An In atom (bonded to 4 O; to 5 O without the defect; 2.45 Å from the defect) at an O vacancy (charge +2; the missing O was bonded to 2 In and 1 Ga; nearest metals Ga at 2.1 Å, In at 2.4 Å, In at 2.8 Å, Ga at 3.5 Å and In at 3.8 Å) in amorphous InGaZnO<sub>4</sub> generated with a cooling rate of 270 K/ps was studied in LAK on r2SCAN geometries (remark: such values missed their lab check, which had only other elements; a learned potential made the glass; includes a lasting rearrangement of the glass; the sign means little, as η is near 1), where its ¹¹⁵In C_Q equals 427 MHz.